DFT results

1. a 4-layer stack of InSe in AbbA BccB AbbA BccB stacking, sites lettered from the bottom, anions in capitals: r²SCAN+rVV10 lattice constant (fixed at the monolayer value) 4.005 Å
2. a bilayer of α-In2Se3 (fourfold side down) on α-In2Se3 (fourfold side up) sliding from AcBbA BcCaB to AcBbA CaAbC stacking, at +2% biaxial strain, sites lettered from the bottom, anions in capitals: r²SCAN+rVV10 (remark: not checked against measurements; a layer's own planes slip at some shifts, so it may keep its form only by symmetry) lattice constant (fixed at the monolayer value under this strain) 4.108 Å, change in the electrostatic potential step (top vacuum minus bottom vacuum) -20.1 mV, magnitude of ΔP_2D/2 on switching (out-of-plane dipole per unit area) 0.089 pC/m, Eb 15.03 meV/Å^2, peak interlayer shear stress τ_max 338 MPa
3. parallel-stacked heterobilayer of SnS2 on GaS sliding from the AbbA BcA to the AbbA CaB configuration, sites lettered from the bottom, anions in capitals, strained to a common lattice: DFT (LDA) (remark: not checked against measurements) a 3.572 Å, change in the electrostatic potential step (top vacuum minus bottom vacuum) 67.9 mV, magnitude of ΔP_2D/2 on switching (out-of-plane dipole per unit area) 0.300 pC/m, sliding barrier (out of AbbA BcA stacking) 17.30 meV per unit cell, sliding barrier per area (out of AbbA BcA stacking) 1.566 meV/Å², sliding barrier (out of AbbA CaB stacking) 11.57 meV per unit cell
4. 5-layer stack of WS2 in AbA BaB CbC BaB AbA stacking, sites lettered from the bottom, anions in capitals: optB86b-vdW (remark: not checked against measurements) lattice constant (fixed at the monolayer value) 3.168 Å, interlayer binding energy per interface 25.26 meV/Å^2, change in electrostatic potential from the bottom vacuum to the top vacuum 0.0 mV, vertical electric polarisation P_2D (upwards taken as positive) 0.000 pC/m
5. an antiparallel bilayer of SnSe2 sliding from AbC AcB to AbC BaC stacking, at -2% biaxial strain, sites lettered from the bottom, anions in capitals: optB86b-vdW (remark: not checked against measurements) lattice constant (fixed at the monolayer value under this strain) 3.754 Å, change in the electrostatic potential step (top vacuum minus bottom vacuum) -47.7 mV, magnitude of ΔP_2D/2 on switching (out-of-plane dipole per unit area) 0.211 pC/m, 2D elastic stiffness constant C11 of the monolayer 73.5 N/m, 2D elastic stiffness constant C12 of the monolayer 20.2 N/m
6. 3-layer stack of BN in Ab Ca Ac stacking, sites lettered from the bottom, anions in capitals: DFT (LDA) (remark: not checked against measurements) lattice constant (fixed at the monolayer value) 2.489 Å, change in electrostatic potential from the bottom vacuum to the top vacuum -151.3 mV, vertical electric polarisation P_2D (upwards taken as positive) -1.340 pC/m
7. a 5-layer stack of WSe2 in AbA BaB CbC BcB CbC stacking, sites lettered from the bottom, anions in capitals: rev-vdW-DF2 (remark: not checked against measurements) lattice constant (fixed at the monolayer value) 3.299 Å, interlayer binding energy per interface 22.95 meV/Å^2, change in electrostatic potential from the bottom vacuum to the top vacuum 53.2 mV, vertical electric polarisation P_2D (upwards taken as positive) 0.471 pC/m
8. CuInP2S6-type monolayer of CuInP2Se6, relaxed from a polar start, dipole pointing up: DFT-r2SCAN (remark: not checked against measurements; another form is lower than the polar one) a 6.447 Å, vertical centre-to-centre distance between the highest and lowest atoms 3.51 Å, vertical electric polarisation P_2D (upwards taken as positive) 3.390 pC/m, change in electrostatic potential from the vacuum below to the vacuum above 0.383 V
9. a stack of MoS2, MoS2 and WS2 (bottom to top) in AbA BcB CaC stacking, sites lettered from the bottom, anions in capitals, strained to a common lattice: r²SCAN+rVV10 (remark: not checked against measurements) a 3.172 Å, in-plane strain εxx = εyy of the MoS2 layer 0.02 %, in-plane strain εxx = εyy of the WS2 layer -0.04 %, interlayer binding energy per interface 21.94 meV/Å^2, change in electrostatic potential from the bottom vacuum to the top vacuum -77.5 mV, vertical electric polarisation P_2D (upwards taken as positive) -0.686 pC/m
10. 5-layer stack of MoS2 in AbA BaB AcA CaC AcA stacking, sites lettered from the bottom, anions in capitals: optB86b-vdW (remark: not checked against measurements) lattice constant (fixed at the monolayer value) 3.161 Å, interlayer binding energy per interface 25.31 meV/Å^2, change in electrostatic potential from the bottom vacuum to the top vacuum -58.2 mV, vertical electric polarisation P_2D (upwards taken as positive) -0.515 pC/m
11. ZrSe2 bilayer with antiparallel layers shifting laterally from AbC AcB to AbC BaC stacking order, at -2% biaxial strain, sites lettered from the bottom, anions in capitals: optB86b-vdW (remark: not checked against measurements) lattice constant (fixed at the monolayer value under this strain) 3.688 Å, 2D elastic stiffness constant C11 of the monolayer 76.1 N/m, 2D elastic stiffness constant C12 of the monolayer 17.3 N/m
12. a 5-layer stack of MoSe2 in AbA CaC AbA CaC AbA stacking, sites lettered from the bottom, anions in capitals: optB86b-vdW (remark: not checked against measurements) lattice constant (fixed at the monolayer value) 3.291 Å, interlayer binding energy per interface 24.97 meV/Å^2, change in electrostatic potential from the bottom vacuum to the top vacuum 0.0 mV, vertical electric polarisation P_2D (upwards taken as positive) 0.000 pC/m